At the PBEsol level, a neutral Fe vacancy in Fe4Rh4Ni5 [P-1] (26-atom cell) shows a density of states within about 0.4 eV of the Fermi level of 1.190 states/eV per atom, a spin polarisation near the Fermi level of -13.12 %, a net spin moment of the cell of 29.49 μB and a largest spin moment on one atom of 2.828 μB. At the vdW-DF-cx level, Hf substituting for Ru in SrRuO3 [I4/mcm] (1 in 8) (remark: doubtful: it includes the strain energy of another functional's geometry) shows a substitution energy of -7.95 eV. At the HSE06 level, selenium on the phosphorus site (3-fold site) in rhodium nickel phosphide (RhNiP) [P31m, no. 157] (1-in-9 replacement) (remark: doubtful: it includes the strain energy of another functional's geometry) shows a substitution energy of 1.57 eV. At the r2SCAN+rVV10 level, a neutral vacant selenium site in Rb2FeSe2O6 [R-3m, no. 166] (44-atom supercell, referenced to the pure elements) (remark: doubtful: it includes the strain energy of another functional's geometry) shows a formation energy of 1.96 eV. At the MACE-MPA-0+D3(BJ) (machine-learned potential) level, a sheet of Bi2S2Se [R-3m] (1 layer) shows a formation energy of -0.40 eV/atom. At the r2SCAN+D3(BJ) level, an atomically thin sheet of VSiTe [P4/nmm, no. 129] (N = 3 layers) shows a mean distance to the nearest neighbour of 2.568 Å, a height between the outermost atoms of 25.55 Å and a mean spacing of the layers of 9.596 Å. At the r²SCAN level, a neutral vacant chromium site in Nb-Cr compound NbCr [Pm-3m, no. 221] (in the chromium-rich limit, using a cell of 32 atoms) shows a formation energy of 1.68 eV. According to LDA+SOC, cadmium on the aluminum site in scandium aluminum silicide (Sc2AlSi2) [P4/mbm, no. 127] (1-in-6 replacement) has a substitution energy of 0.38 eV. At the HSE06 level, a neutral tin antisite on the gold site (next to 1 Au, 1 In and 6 Sn) in Pd-Au-In-Sn compound PdAu3In3Sn3 [P3m1, no. 156] (30-atom supercell) (remark: doubtful) shows a density of states within about 0.4 eV of the Fermi level of 0.330 states/eV per atom. According to HSE06, the (110) surface of niobium tungsten oxide (NbWO4) [I41md, no. 109] (4.9-Å-thick slab) has a work function of 4.96 eV. At the PBEsol level, HgSb2SeSCl2 [Cm, no. 8] shows a calculated band gap of 0.78 eV. According to r²SCAN, calcium copper platinum germanide (CaCuPtGe2) [I-4m2, no. 119] has a lattice constant a of 4.210 Å and a lattice constant c of 10.22 Å. At the PET-OMAD-S (machine-learned potential) level, MgHg2SSe2(110) [Cmc21, no. 36] (12.6-Å-thick slab) shows a surface energy of 0.32 J/m2. According to PBEsol, a neutral oxygen interstitial in double perovskite LiLa2RuO6 (40-atom supercell) (remark: not the ground state) has a net spin moment of the cell of 12 μB and a largest spin moment on one atom of 1.569 μB. At the r²SCAN level, the (001) surface of manganese titanium fluoride (MnTiF6) [Fm-3m, no. 225] (4.0-Å-thick slab) shows a largest spin moment on one atom of 4.324 μB. According to optB86b-vdW, germanium on the indium site (site 1 of 3) in yttrium scandium indium nitride (YSc2In3N6) [Pmm2, no. 25] (1-in-6 replacement) (remark: doubtful: it includes the strain energy of another functional's geometry) has a substitution energy of 0.93 eV. According to r2SCAN+SOC, the (001) surface of TaPt2 [I4/mmm] (12.6 Å film) has a work function of 5.38 eV. According to PBEsol+D3(BJ), Li2SeI6 [R-3, no. 148] has a calculated band gap of 1.61 eV. According to r²SCAN, Mo4CdGeC2 [Amm2, no. 38] has a calculated band gap of 0.00 eV. According to MACE-MPA-0 (machine-learned potential), the (11-20) surface of scandium copper phosphide (ScCu4P2) [R-3m, no. 166] (9.8-Å-thick slab) has a surface energy of 1.01 J/m2. At the PET-OMat-S (machine-learned potential) level, Mo substituting for Al (next to 8 Al and 3 Mn) in gamma2-Mn5Al8 [R3m] (1 in 16) shows a substitution energy of 0.09 eV. At the HSE06+D3(BJ) level, titanium on the bismuth site (next to 3 Bi) in Bi3Te2S [P-3m1, no. 164] (1-in-18 replacement) (remark: doubtful) shows a net spin moment of the cell of 1 μB. At the WC level, the Ti-Mn-Pd compound Ti3MnPd4 [P4/mmm, no. 123] shows a density of states within about 0.2 eV of the Fermi level of 0.652 states/eV per atom. At the PET-OMat-S (machine-learned potential) level, a neutral arsenic interstitial in ordered In0.75Ga0.25As [P-4m2, no. 115] (32-atom supercell, referenced to the pure elements) shows a formation energy of 2.29 eV.